Calculated properties

Q: What does r²SCAN give for Al$_6$GaZn$_5$ (#12)?
A: The E$_f$ is 0.04 eV per atom.

Q: What does r²SCAN give for PuP$_2$O$_7$ (#205)?
A: The E$_f$ is -2.73 eV per atom.